DFT results

When F substituting for S (F_S) in rhombohedral MgZnSeS (space group R3m) is calculated with r2SCAN with HSE06 band edges (remark: further charges may be stable), the emission linewidth at 300 K for hole capture by the -1 charge state is 0.55 eV.